First-principles data

SiBrCH₃/TiSi(210) adsorption system (Si-terminated surface, crystal axes chosen so that b < c < a) by optB88-vdW//rev-vdW-DF2 (remark: the same calculation in rev-vdW-DF2 missed its lab check) → ΔE_f [CH₄(g)/SiH₄(g)/HBr(g)/H₂(g) reference] -1.54 eV
H/Si(001)-(2×1), H-covered everywhere but the reaction site, reaction GeH3CH3(g) → GeH2CH3* + H* (dissociative adsorption) at the two atoms of one dimer (bare Si and bare Si), lateral cell area of 2.36 nm² by transition-state theory on r2SCAN+rVV10 (remark: this method missed its lab check on barriers) → log10 of the gas-surface reaction rate in s⁻¹ per free site at a reactant gas pressure of 1 Torr and 400 °C 2.8, log10 of the gas-surface reaction rate in s⁻¹ per free site at a reactant gas pressure of 1 Torr and 600 °C 2.6, log10 of the gas-surface reaction rate in s⁻¹ per free site at a reactant gas pressure of 1 Torr and 800 °C 2.5, log10 of the gas-surface reaction rate in s⁻¹ per free site at a reactant gas pressure of 1 Torr and 1000 °C 2.4, log10 of the rate constant in s⁻¹ from the adsorbed state at 400 °C 9.9, log10 of the rate constant in s⁻¹ from the adsorbed state at 600 °C 10.4
a-InGaZnO₄, O atom (bonded to 1 In, 2 Ga and 1 Zn; 3.20 Å from the defect) at an O vacancy holding one H (charge -1; as H on metal; the missing O was bonded to 1 In, 1 Ga and 2 Zn; nearest metals Zn at 1.9 Å, Zn at 2.1 Å, In at 2.7 Å, Ga at 2.7 Å and Zn at 3.1 Å) by r2SCAN meta-GGA (remark: not checked against measurements; a learned potential made the glass; metals trap two of the electrons, and in HSE06 such forms are almost never as stable as charge +1; without the cell's charged background, about 0.2 eV higher per unit of positive charge; with the core hole its sign may differ) → initial-state O 1s core-level binding energy shift relative to the O average in the defect-free film 0.86 eV, initial-state chemical shift of the O 1s XPS binding energy from the same atom's defect-free value 0.46 eV
a single H adatom on Cu(100) by DFT (PBEsol) (remark: not checked against measurements) → adsorption energy referenced to the isolated gas-phase atom (negative if bound) -2.686 eV
amorphous In-Ga-Zn oxide (In:Ga:Zn = 1:2:1), O atom (of a hydroxyl; neighbours Zn at 2.03 Å (which has 4 O), In at 2.14 Å (6 O), In at 2.44 Å (6 O); H at 0.973 Å; 0.97 Å from the defect) at interstitial H (charge +1; as a hydroxyl; nearest metals Zn at 2.4 Å, In at 2.6 Å, In at 2.6 Å, Ga at 2.9 Å and Ga at 3.0 Å) by LAK on r2SCAN geometries (remark: such values missed their lab check; a learned potential made the glass) → C_Q(¹⁷O) -6.49 MHz, quadrupolar asymmetry 0.67
bond scission in cyclo[C(C(C)(CH₃))CCC(CH)CHCH]* that forms cyclo[C(C(C)(CH₃))CCC(C)CHCH]* and an adatom of H on Ru(0001) by rev-vdW-DF2 (remark: this method missed its lab check) → E_a from the adsorbed reactant 0.55 eV
RuSi [Pm-3m], Cl interstitial (Clᵢ) by LAK + defect scattering theory (remark: not checked against measurements; may not be converged with the cell's size) → residual resistivity per atomic percent in the dilute limit 25.9 μΩ cm per at.%
amorphous In-Zn oxide (In:Zn = 1:1), Zn atom (bonded to 4 O; 3.05 Å from the defect) at interstitial H (charge -1; as a hydroxyl; nearest metals Zn at 2.3 Å, In at 2.5 Å, In at 2.6 Å, In at 2.8 Å and In at 2.8 Å) by HSE06 on r2SCAN geometries (remark: such values missed their lab check; a learned potential made the glass; metals trap two of the electrons, and in HSE06 such forms are almost never as stable as charge +1; includes a lasting rearrangement of the glass; the sign means little, as η is near 1) → C_Q(⁶⁷Zn) -12.8 MHz
BN* dissociation to B* and N* on the Si-terminated (112) surface of tetragonal WSi₂ by harmonic transition-state theory on rev-vdW-DF2 (remark: this method missed its lab check on barriers; an adsorbed atom has sunk below the surface; the surface itself rearranges) → log10 of the site-normalized backward rate constant in s⁻¹ at unit coverages, 300 °C 1.3
reaction chain-C6* → CCCCC* + C* on Si-terminated tetragonal MoSi2(112), chain-C6: a chain of bare carbon atoms by r2SCAN+rVV10//rev-vdW-DF2 (remark: not checked against measurements; the surface itself rearranges) → reaction energy for separately adsorbed reactants and products 0.89 eV
SiO₂(101) (α-cristobalite, 4.9 single silanols/nm²), reaction O-SiH2(NEt2)* + NH2 → O-SiH2(NEtCHMe)* + NH3 (hydrogen abstraction by a radical; following O-H* + SiH2(NEt2)2 → O-SiH2(NEt2)* + HNEt2; the grafted Si is bonded to one O of the surface), lateral cell size 1.63 nm² by transition-state theory on r2SCAN+rVV10 (remark: not checked against measurements; depends by tenths of an eV on whether the radical is hydrogen-bonded; depends on whether the radical takes a hydrogen bond) → log10 of the pseudo-first-order rate constant (s⁻¹) for reaction of a free site with the gas at 1 Torr and 100 °C 5.0, log10 of the pseudo-first-order rate constant (s⁻¹) for reaction of a free site with the gas at 1 Torr and 200 °C 4.7, log10 of the pseudo-first-order rate constant (s⁻¹) for reaction of a free site with the gas at 1 Torr and 300 °C 4.5, log10 of the pseudo-first-order rate constant (s⁻¹) for reaction of a free site with the gas at 1 Torr and 400 °C 4.5
tBuOH adsorbed on hydroxylated α-Al2O3(0001), with 15.3 bridging OH per nm², adsorbed as the whole molecule, 0.73 per square nanometre by r2SCAN+rVV10 (remark: not checked against measurements) → binding energy to the surface (negative if bound) -0.86 eV
Al₄Ca [I4/mmm], Al vacancy (V_{Al}), Al site, Wyckoff position 4d by r2SCAN + defect scattering theory (remark: not checked against measurements; a host atom left its site as it relaxed) → direction-averaged residual resistivity per atomic percent in the dilute limit 23.2 μΩ cm per at.%, dρ_0,a/dc (c → 0) 13.9 μΩ cm per at.%, dilute-limit defect resistivity per at.% for current along c 41.7 μΩ cm per at.%
gas-phase dissociative electron attachment e⁻ + VCl3(NMe2) → VCl2(NMe2) + Cl⁻ by r2SCAN-D4//ωB97X-D3(BJ) (remark: not checked against measurements) → thermochemical threshold at 0 K 0.24 eV
fluorinated monoclinic HfO2(-111), with 18.3 F per nm², C atom (in C2H6In; bonded to 3 H and In; one of 2 alike) of reacted InMe3 (split into C2H6In (on F) and CH3 (on Hf)), coverage 0.76 per nm² by PBEsol ΔSCF on r2SCAN+rVV10 geometries (remark: not checked against measurements; the surface is metastable, as it has a lower form; other products may be lower) → C 1s BE shift relative to C coordinated to 3 H and one In in trimethylindium (TMI) vapor 1.02 eV
pair of neutral Zn and Os atoms in vacuum, positive sign corresponds to δ+ on Os, lowest electronic state obtained by scalar-relativistic r2SCAN → dipole moment with the atoms 2.4 Å apart 0.12 D
AlOs [Pm-3m], migration of the H interstitial, without tunneling correction by r2SCAN + harmonic transition-state theory (remark: not checked against measurements) → deuterium-to-hydrogen diffusivity ratio at 100 °C 0.58, deuterium-to-hydrogen diffusivity ratio at 400 °C 0.66, deuterium-to-hydrogen diffusivity ratio at 800 °C 0.69
ordered Hf₀.₅Zr₀.₅O₂ [Pc], Al incorporated on the Zr sublattice (Al_{Zr}), ferroelectric orthorhombic phase with alternating (001) planes of Hf and Zr, q = -1 by r2SCAN meta-GGA → net Bader charge of one hafnium atom located 4.2 Å from the centre of the defect 2.65 e
O-terminated TiN(111) with 1 ML O on the sites of the next N layer and H on 1/3 of the O atoms, reaction O-H* + Ru(tmm)(CO)3 → O-Ru(CO)3(tmm·H)* (Ru(tmm)(CO)3 = tricarbonyl(trimethylenemethane)ruthenium) at a full inhibitor layer of trimethoxy(propyl)silane (bound by Si(nPr)(OMe)3 + H* → SiC5H13O2* + CH4O; 1.8 per nm²), less one molecule per cell,, slab cell with a surface area of 1.62 nm² by r2SCAN+rVV10 (remark: not checked against measurements) → reaction energy from the separated reactants to the adsorbed products -0.69 eV
fcc Cu(111) / 3 atomic planes of hcp Ti(0001) / 7 atomic planes of N-terminated rock-salt TiN(111) / fcc Cu(111) junction, listed from the bottom up, matched at 13:9:9:13 surface cells, strained by up to 2.1%, each crystal's close-packed rows turned from the last one's by 14° then 0° then 14°, the two leads aligned by PBEsol + Landauer transport (remark: the same calculation in r2SCAN missed its lab check on sharp joins of pure metals; an idealized interface) → area-specific resistance 4.14 fΩ m², mean reflection coefficient for electrons 82.2 %, Landauer–Büttiker conductance per unit area 0.1986 ×10¹⁵ S/m²
the gas-phase ion-pair formation e⁻ + Rh(CO)(N2) → Rh(CO)⁻ + N2⁺ + e⁻ by r2SCAN-D4//ωB97X-D3(BJ) (remark: not checked against measurements) → thermochemical threshold at 0 K 15.15 eV
K atom dissolved interstitially in amorphous Al₂SiO₅, E_F at midgap by HSE06 on r2SCAN geometries (remark: not checked against measurements; a learned potential made the glass) → ground-state charge state 1 e
tetragonal Pt₂Si, cell and coordinates from the r²SCAN meta-GGA by r2SCAN+SOC → ballistic conductance per unit area across the (001) plane 0.916 ×10¹⁵ S/m², ballistic conductance per unit area across the (100) plane 0.477 ×10¹⁵ S/m², ballistic conductance per unit area across the (110) plane 0.514 ×10¹⁵ S/m², ballistic conductance per unit area across the (101) plane 0.659 ×10¹⁵ S/m², ballistic conductance per unit area across the (111) plane 0.595 ×10¹⁵ S/m²
β-Si3N4(0001) with 6.0 NH2 and 6.0 NH per nm², C atom (in C2F3O2, which has no bond to the surface; bonded to 2 O and C) of reacted CF3COOH (split into C2F3O2 (with no bond to the surface) and H (on N)), coverage 0.67 per nm² by r2SCAN ΔSCF on r2SCAN+rVV10 geometries (remark: not checked against measurements; other products may be lower; less sure, as electrons probably drifted into a level that the hole pulls down) → C 1s binding energy shift relative to C bonded to 2 O and C in gas-phase CF₃COOH -4.01 eV, ΔBE_final-state(C 1s) vs. C bonded to 2 O and C in CF₃COOH(g) -1.47 eV
pair of neutral Mg and Sc atoms in vacuum, lowest electronic state found, relative to the separated-atom limit by scalar-relativistic MP2 (remark: not checked against measurements) → interaction energy at a separation of 0.15 Å 9024.5 eV, interaction energy at a separation of 0.2 Å 5181.1 eV, interaction energy at a separation of 0.25 Å 3248.7 eV, interaction energy at a separation of 0.3 Å 2199.7 eV, interaction energy at a separation of 0.35 Å 1579.5 eV, interaction energy at a separation of 0.4 Å 1133.3 eV
adsorbed CH₃CH₂CH₂CH₃ on Si-terminated Mo₃Si(110) by rev-vdW-DF2 (remark: this method missed its lab check) → ΔE_ads (negative for stable adsorption) -0.41 eV, energy of formation from CH₄(g) and H₂(g) 1.54 eV
e + GaH(PH₃) → PH₃ + GaH+ + 2e (dissociative ionization, gas phase) by r2SCAN-D4//ωB97X-D3(BJ) (remark: not checked against measurements) → thermochemical threshold at 0 K 8.66 eV
O2 adsorbed on Rh(111) by optB88-vdW//rev-vdW-DF2 (remark: the same calculation in rev-vdW-DF2 missed its lab check; some starts fell apart, so it may be short-lived) → ΔE_ads (negative for stable adsorption) -1.73 eV, energy of formation from H₂O(g) and H₂(g) 3.04 eV
an isolated pair of neutral Co and Ni atoms, lowest electronic state found, head-on collision, by centre-of-mass energy by scalar-relativistic MP2 (remark: not checked against measurements) → internuclear separation at closest approach for E = 300 eV 0.721 angstrom, internuclear separation at closest approach for E = 1000 eV 0.523 angstrom, internuclear separation at closest approach for E = 3000 eV 0.3735 angstrom
H_O (one H on an O site) in amorphous In-Ga-Zn oxide with In:Ga:Zn = 1:1:2, -1 charge state, H–Zn bond lengths 1.64 Å and 1.78 Å, shortest H···O distance 2.44 Å by r2SCAN meta-GGA (remark: a learned potential made the glass; this method's wavenumbers just missed their lab check) → highest H vibrational frequency in the harmonic approximation 1469 cm⁻¹, Bader charge of H -0.44 e
the reaction Ta(CH3)2Cl2* → Ta(CH3)Cl2* + CH3* on Al-terminated Al3Ta(110) by rev-vdW-DF2 (remark: this method missed its lab check) → E_a from the adsorbed reactant 0.58 eV
COOH adsorbed on Ni-terminated δ-Ni2Si(100) (axes b < a < c) by optB88-vdW//rev-vdW-DF2 (remark: the same calculation in rev-vdW-DF2 missed its lab check) → formation energy relative to H₂O(g), CH₄(g) and H₂(g) 1.17 eV